Simulation summary

Mo₄Ta₃ [No. 107] by EAM (force field) -> elastic Debye temperature 347.2 K
PbIr [No. 194] by optB88-vdW -> elastic Debye temperature 196.2 K
AgSeO3 [P21/m] by PBEsol -> elastic Debye temperature 344.8 K
YGeTaO₆ [No. 149] by N12 -> elastic Debye temperature 495.7 K
Na2Nb2Se3Te [P3m1] by r2SCAN -> elastic Debye temperature 317.2 K
Mg2NbN3 [C2/c], on the lattice of Mg2SbN3 by r2SCAN -> elastic Debye temperature 603.0 K
V₄Zr₄SiGe₃ [No. 6] by PBEsol -> elastic Debye temperature 476.3 K
GaZn₃Sr₄ [No. 25] by r2SCAN -> elastic Debye temperature 192.2 K
V₂TiCN₂ [No. 139] by PET-OMat-S (machine-learned potential) -> elastic Debye temperature 858.1 K
RhW [No. 51] by r2SCAN -> elastic Debye temperature 426.9 K
BaHOI [No. 186] by PBEsol -> elastic Debye temperature 148.7 K
PbCsSb [No. 186] by optPBE-vdW -> elastic Debye temperature 119.8 K
Li3MgRu4Zn4 [Cm] by r2SCAN -> elastic Debye temperature 314.6 K
RbBeAs [P63/mmc] by PBEsol -> elastic Debye temperature 317.6 K
AgCu₂Au [No. 123] by PBEsol -> elastic Debye temperature 252.6 K
Ta₂Li₂Se₃S [No. 156] by PBEsol -> elastic Debye temperature 339.9 K
Nb₂SrO₅ [No. 65] by MACE-MPA-0 (machine-learned potential) -> elastic Debye temperature 489.4 K
PbSc [No. 62] by PBEsol -> elastic Debye temperature 203.0 K
AuMgF₅ [No. 2] by r2SCAN -> elastic Debye temperature 286.3 K
Cu2SiTe3 [Imm2] by r2SCAN -> elastic Debye temperature 246.8 K
Rb2PtC6N6 [P-31m] by r2SCAN -> elastic Debye temperature 148.8 K
Au₃Ta [No. 59] by PBEsol -> elastic Debye temperature 247.8 K
Au₂V [No. 191] by PBEsol (remark: not the ground state; doubtful) -> elastic Debye temperature 238.5 K
Sc₂Mg₃O₆ [No. 160] by PBEsol -> elastic Debye temperature 608.8 K